First-principles data

Compound; System; Functional; Remark; Core-level Ru 3d5/2 binding-energy shift (relative to Ru bonded to 10 C in gaseous Ru(EtCp)2, after adding the adsorbate-free surface's work function) [eV]; Initial-state part of the Ru 3d5/2 shift (relative to Ru bonded to 10 C in gaseous Ru(EtCp)2, after adding the adsorbate-free surface's work function) [eV]; Final-state (screening) part of the Ru 3d5/2 shift (relative to Ru bonded to 10 C in gaseous Ru(EtCp)2, after adding the adsorbate-free surface's work function) [eV]
clean NiSi(010) surface (indexed in Pnma with b as the shortest axis); Ru atom (bonded to H and 6 C, and to 2 Si and Ni of the surface) of intact adsorbed Ru(EtCp)2, coverage 0.44 per nm²; r2SCAN ΔSCF on r2SCAN+rVV10 geometries; "not checked against measurements; the thin slab distorts; the surface is metastable, as it has a lower form; partly dissociated, with a bond stretched by over 18%; less sure for a transition metal in a compound"; -0.71; 1.94; -2.65